{"compound": "Na3RhH6", "space_group": "#62", "method": "r²SCAN", "formation energy [eV atom⁻¹]": -0.41}
{"compound": "Y5CuZn4", "space_group": "#123", "method": "r²SCAN", "maximum ρλ over the transport axes [×10⁻¹⁶ Ω m²]": 16.7}
{"compound": "TiTaB2", "space_group": "#38", "method": "r²SCAN", "average QTAIM atomic volume of Ti [Å3]": 9.1, "average QTAIM atomic volume of Ta [Å3]": 14.0, "average QTAIM atomic volume of B [Å3]": 10.2}
{"compound": "SrPtSbO6", "space_group": "#149", "method": "r²SCAN", "minimum platinum–oxygen bond distance d_min [angstrom]": 1.98, "minimum antimony–oxygen bond distance d_min [angstrom]": 2.00, "minimum strontium–oxygen bond distance d_min [angstrom]": 2.53}
{"compound": "Se2IBr", "space_group": "#15", "method": "r2SCAN+rVV10", "formation energy [eV atom⁻¹]": 0.03}
{"compound": "Li6Ir2O7", "space_group": "P-1", "method": "r²SCAN", "formation energy [eV atom⁻¹]": -1.60}
{"compound": "Pd6SnBi", "space_group": "#123", "method": "r²SCAN", "average Pd Bader charge [e]": -0.25, "average Sn Bader charge [e]": 0.87, "average Bi Bader charge [e]": 0.66}
{"compound": "CaAgZnIn", "space_group": "#216", "method": "r²SCAN", "reflectance trough wavelength [nm]": 420, "reflectance at the dip minimum [%]": 58}
{"compound": "Ti4InBiN2", "space_group": "#187", "method": "r²SCAN", "average QTAIM atomic volume of Ti [Å3]": 10.3, "average QTAIM atomic volume of In [Å3]": 26.8, "average QTAIM atomic volume of Bi [Å3]": 26.8, "average QTAIM atomic volume of N [Å3]": 12.5}
{"compound": "Pt2Ge3", "space_group": "P21/m", "method": "r²SCAN", "minimum platinum–germanium bond distance d_min [angstrom]": 2.47, "Ge–Ge nearest-neighbor distance [angstrom]": 2.50}
{"compound": "YV2Ir2", "space_group": "#139", "method": "r²SCAN", "elastic constant C11 [GPa]": 261, "elastic constant C12 [GPa]": 123, "elastic constant C13 [GPa]": 133, "elastic constant C33 [GPa]": 255, "elastic constant C44 [GPa]": 60.9, "elastic constant C66 [GPa]": 60.4}
{"compound": "C8H4Cl12CuN6", "space_group": "#2", "method": "r2SCAN+rVV10", "V_zz(Cu) [×10²¹ V/m²]": 3.27, "asymmetry parameter η of the Cu EFG tensor": 0.42, "Cu quadrupolar coupling constant C_Q (absolute value) [MHz]": 17.4, "highest-frequency Cu NQR line [MHz]": 8.94}
{"compound": "Rb4PdP2Se8", "space_group": "P-1", "method": "r2SCAN+rVV10 shifted to the HSE06 gap", "589 nm refractive index along an indicatrix axis inclined at 38° to b": 2.26, "principal refractive index at 589 nm (38° from a)": 2.30, "refractive index at 589 nm at 45° to the c axis": 2.57}
{"compound": "K2SeF6", "space_group": "#164", "method": "r²SCAN", "number of 3p electrons per potassium atom in filled states": 6.0, "occupied K 3p band center relative to the valence band maximum [eV]": -11.27, "number of 4p electrons per selenium atom in filled states": 1.7, "occupied Se 4p band center relative to the valence band maximum [eV]": -6.37, "number of 2p electrons per fluorine atom in filled states": 5.5, "occupied F 2p band center relative to the valence band maximum [eV]": -3.34}
{"compound": "Co2Ni6Pt", "space_group": "#12", "method": "r²SCAN", "elastic constant C46 [GPa]": -1.6}
{"compound": "SrCoN", "space_group": "#131", "method": "HSE06", "computed smallest direct band-gap energy E_g,dir [eV]": 0.62}